Computed values

B2 ScAg(110) slab [Pm-3m, #221], 9.6 Å film
functional: r2SCAN+rVV10
remark: doubtful: it includes the strain energy of another functional's geometry
specific surface energy: 1.43 J/m^2

Au2 Mn1(001) slab [I4/mmm, #139], 17.2 Å film
functional: GGA-PBE
remark: doubtful: it includes the strain energy of another functional's geometry
specific surface energy: 1.17 J/m^2

Al3 N1 P1 Sb1(010) slab [Cm, #8], 5.4 Å film
functional: PET-OMAD-S (machine-learned potential)
specific surface energy: 0.78 J/m^2

In1 N2 Sc1(010) slab [C2/m, #12], 8.2 Å film
functional: GGA-PBE
specific surface energy: 2.02 J/m^2

B1 S4 V1(100) slab [I-4, #82], 5.0 Å film
functional: GGA-PBE
remark: doubtful: it includes the strain energy of another functional's geometry
specific surface energy: -0.09 J/m^2

orthorhombic Cu2GeSe3 [Imm2], (100) surface, 6.1 Å film
functional: r²SCAN
remark: doubtful: it includes the strain energy of another functional's geometry
specific surface energy: 0.37 J/m^2

Al3 Cu1(010) slab [C2/m, #12], 8.3 Å film
functional: PW91
remark: doubtful: it includes the strain energy of another functional's geometry
specific surface energy: 0.90 J/m^2

B4 Fe2 Mo1(001) slab [Immm, #71], 12.5 Å film
functional: r²SCAN
remark: doubtful: it includes the strain energy of another functional's geometry
specific surface energy: 2.08 J/m^2

L12 PtNi3(111) slab [Pm-3m, #221], 10.6 Å film
functional: GGA-PBEsol
remark: doubtful: it includes the strain energy of another functional's geometry
specific surface energy: 2.15 J/m^2

Mg5 O6 Zn1(010) slab [Cmmm, #65], 6.3 Å film
functional: LAK
remark: doubtful: it includes the strain energy of another functional's geometry
specific surface energy: 1.04 J/m^2

As1 Ga2 P1(100) slab [P-4m2, #115], 9.8 Å film
functional: PBEsol+D3
remark: doubtful: it includes the strain energy of another functional's geometry
specific surface energy: 0.99 J/m^2

Ni1 W3(111) slab [Pm-3m, #221], 6.7 Å film
functional: GGA-PBE
remark: doubtful: it includes the strain energy of another functional's geometry
specific surface energy: 2.76 J/m^2

MnCo2Ge [Fm-3m], (110) surface, 6.0 Å film
functional: GGA-PBE
remark: doubtful: it includes the strain energy of another functional's geometry
specific surface energy: 2.11 J/m^2

211 MAX phase Nb2AlC(10-10) slab, 5.4 Å film
functional: r²SCAN
specific surface energy: 2.72 J/m^2

perovskite MgGeO3 [Pnma], (001) surface, 5.0 Å film
functional: GGA-PBEsol
specific surface energy: 1.28 J/m^2

α-MnTe(10-10) slab, 14.6 Å film
functional: DFT-LDA
remark: not the ground state; doubtful: it includes the strain energy of another functional's geometry
specific surface energy: 0.77 J/m^2